First-principles data

- protolytic elimination of HBr from TiBr4 + PH3 to form Ti(PH2)Br3 in the gas phase: ωB97X-D3(BJ) length of the newly formed Ti–P bond in the first product 2.38 angstrom, Ti-P Mayer BO (bond formed, product 1) 1.16, Hirshfeld atomic charge of titanium in product 1 0.29 e, r_H–Br (new bond in product 2) 1.42 angstrom, Mayer bond order of the second product's new hydrogen–bromine bond 0.99